Ge8Te7Se (R3m) was studied in r2SCAN+D4, where its total magnetic moment per atom equals 0.0 μB per atom.

Within r2SCAN+D4, TaTe (P4/nmm) is found to have a total magnetic moment per atom of 0.0 μB per atom.

PaTe₃ (P2₁/m) was studied in vdW-DF3-opt2, where its enthalpy of formation equals -0.7 eV/atom.

CuMg5O6 (C2) was studied in r2SCAN+U, where its enthalpy of formation equals -2.7 eV/atom.